Computed values

| formula | symmetry | case | method | theoretical band gap [eV] |
|---|---|---|---|---|
| Ir4SiGe3 | R3, no. 146 | - | GGA-PBEsol | 0.00 |
| Cd7ZnS8 | P3m1, no. 156 | - | HSE06@PBE | 2.16 |
| YGa3O6 | R3, no. 146 | (0001) biaxial strain, ε = -3% | HSE06@PBE | 4.49 |
| Ni2Ge | P63/mmc | +2% biaxial strain in the (0001) plane | GGA-PBE | 0.00 |